First-principles data

gas-phase reaction Rh(thd)3 → Rh(thd)2 + thd, thd: 2,2,6,6-tetramethyl-3,5-heptanedionato by a collision-limit estimate on ωB97M-V//PBE0-D3(BJ) (remark: not checked against measurements) → log10 of an upper bound on the high-pressure rate constant in s⁻¹ (200 °C) -10.6, log10 of an upper bound on the high-pressure rate constant in s⁻¹ (300 °C) -4.7, log10 of an upper bound on the high-pressure rate constant in s⁻¹ (400 °C) -0.5
Cu (Fm-3m), Re on Cu's site at the coherent twin boundary on (111) by RPBE on r2SCAN geometries (remark: not checked against measurements) → segregation energy (on the site nearest the fault plane, negative if bound) 0.063 eV, segregation energy (on the lowest site near the fault, negative if bound) -0.009 eV
In-Zn-O in the amorphous phase (In:Zn at. ratio 1:2), In atom (with a share of the trapped electrons; neighbours O at 2.08, 2.13, 2.20 and 2.26 Å; nearest metal In at 2.82 Å; 4.81 Å from the defect) at an O vacancy holding one H (charge -1; as H on metal; the missing O was bonded to 1 In and 2 Zn; nearest metals Zn at 1.8 Å, Zn at 2.0 Å, In at 2.2 Å, In at 3.2 Å and Zn at 3.3 Å) by HSE06 ΔSCF on r2SCAN geometries (remark: not checked against measurements; a learned potential made the glass; it may ionize in a larger cell; metals trap two of the electrons, and in HSE06 such forms are almost never as stable as charge +1; without the cell's charged background, about 0.2 eV higher per unit of positive charge) → core-level In 3d binding-energy shift (relative to its element's mean in the defect-free film) -0.36 eV
otherwise hydrogen-terminated Si(001) 2x1 surface, reaction GeH2(g) → GeH2* (addition to dangling bonds; the Ge atom bridges the two sites) at the two atoms of one dimer (bare Si and bare Si), surface supercell of 2.36 nm² by HSE06-D3(BJ)//r2SCAN+rVV10 with a ωB97M-V cluster correction (remark: not checked against measurements) → reaction energy (from the separated reactants to the product) -2.91 eV
bare TiN(100), ordered monolayer of the amine C18H39N (R-NH2 → RNH2*, R = octadecyl), 3.74 molecules per nm², 1 per cell by BEEF-vdW on rev-vdW-DF2 geometries (remark: this kind of calculation missed its lab check; such changes were mostly too negative) → change in work function on coating -1.47 eV
hydroxylated (101) surface of α-cristobalite SiO2, 4.9 OH nm⁻², all single silanols, reaction O-SiMe3* + H2O → O-H* + SiMe3(OH) (inhibitor's displacement; following O-H* + SiMe3(NMe2) → O-SiMe3* + HNMe2; the grafted Si is bonded to one O of the surface), surface supercell of 1.63 nm² by r2SCAN+rVV10 → length of the new H-O bond in the product 0.97 Å
In2O3 in the amorphous state, O atom (bonded to 4 In; 2.71 Å from the defect) at an O vacancy (charge +2; the missing O was bonded to 4 In; nearest metals In at 1.9 Å, In at 2.3 Å, In at 2.6 Å, In at 2.8 Å and In at 3.0 Å) by LAK on r2SCAN geometries (remark: such values missed their lab check; a learned potential made the glass) → quadrupole coupling C_Q of ¹⁷O 3.00 MHz
gaseous Si(tBu)F2, name: (tert-butyl)difluorosilicon by ωB97M-V//ωB97X-D3(BJ) → Si 3p share of the extra electron's orbital in the relaxed anion 43 %, Si 3s share of the extra electron's orbital in the relaxed anion 22 %, C 2p share of the extra electron's orbital in the relaxed anion 15 %, F 2p share of the extra electron's orbital in the relaxed anion 9 %, share of the extra electron's orbital in the relaxed anion that lies outside the free atoms' occupied shells 5 %, root-mean-square radius of the extra electron's orbital in the relaxed anion 1.9 Å
tetragonal SrTiO3, aluminum substituting for titanium, charge 0, spin 1/2, about C1 symmetry, nucleus: O with 1 Al at 1.91 Å, 1 Ti at 1.91 Å and 3 Sr at 2.74 to 2.78 Å, 2.62 Å from the atom with the most spin by HSE06 (remark: this charge is never the stable one; some of the distortion may be the host's own) → isotropic ¹⁷O hyperfine coupling a -11.5 MHz, axial ¹⁷O hyperfine coupling b (A∥ = a + 2b) -11.7 MHz, net spin on the atom (in its Voronoi cell) 0.067 electrons, net s spin on the atom (in its PAW sphere) 0.002 electrons, net p spin on the atom (in its PAW sphere) 0.061 electrons
the reaction SiHBr2* → SiHBr* + Br* on Si-terminated NbSi2(10-12) by rev-vdW-DF2 (remark: this method missed its lab check; no saddle, as the path falls straight to the products; the top lies below the separated reactants or products) → energy of the proposed path's top above the adsorbed reactant -0.04 eV
orthorhombic Pca2₁ HfO2, (001)-oriented layer strained biaxially by +1%, whole-crystal polarization flip by way of the tetragonal polymorph by r2SCAN+rVV10 (remark: this method missed its lab check; real films switch at far lower fields) → intrinsic coercive field from the path's steepest slope (forward) 18.3 MV/cm, intrinsic coercive field from the path's steepest slope (backward) 18.1 MV/cm
cleavage of the PH–OH bond in gas-phase PH(OH) by B2GP-PLYP-D3(BJ)//ωB97X-D3(BJ) (remark: not checked against measurements) → bond dissociation energy at 0 K 3.74 eV